DFT results

PBEsol run on CuPt-ordered In2PAs, (11-20) slab, thickness t = 6.3 Å finished: E_vac − E_VBM = 5.06 eV
LDA run on FeNiS4 (space group P2/m) finished: cell parameter a = 4.446 Å, unit-cell parameter b = 3.387 Å, unit-cell parameter c = 5.362 Å, ρ_calc = 4.994 g/cm3, mean distance to the closest neighbouring atom = 2.184 Å, conventional unit-cell parameter β = 91.33 degrees